Simulation summary

Formula, System, Method, Remark, Result
antipolar Pbca Hf₀.₅Zr₀.₅O₂ (010) slab in vacuum (6 cation layers), "indices defined for lattice constants 10.0, 5.2, 5.1 Å, hafnium and zirconium occupying alternate planes, double-sided adsorption with 5 H₂O per side in a 51 Å² cell", one-shot HSE06 on r2SCAN+rVV10 orbitals and geometries, this method missed its lab check; some molecules are loosely bound and turn easily; sensitive to the arrangement of H; the k-mesh can miss a band edge, "ionisation energy (from the bulk band edge, face with the higher vacuum level) 6.82 eV; ionisation energy (from the bulk band edge, face with the lower vacuum level) 6.61 eV"
a free-standing (111) film of 5 cation layers cut from polar orthorhombic (Pca21) HfO2, "polar axis c, 1×2 cell, with 1 × (O²⁻ added on the positive face and O²⁻ taken off on the negative face) per 90 Å² cell", one-shot HSE06 on r2SCAN+rVV10 orbitals and geometries, this method missed its lab check; the k-mesh can miss a band edge, "ionisation energy (from the bulk band edge, polarization's positive face) 8.20 eV; ionisation energy (from the bulk band edge, polarization's negative face) 7.95 eV"
"substrate-free ZrO₂ film 8 cation layers thick, cut parallel to the (112) plane of the tetragonal P42/nmc crystal", "hkl for a 3.6 × 3.6 × 5.2 Å cell, 3 O_ads (peroxo) per 37 Å² cell per side", one-shot HSE06 on r2SCAN+rVV10 orbitals and geometries, not checked against measurements; the k-mesh can miss a band edge, ionisation energy (mean of both faces) 8.11 eV; electron affinity (mean of both faces) 3.66 eV; calculated band gap (counting any surface states) 4.46 eV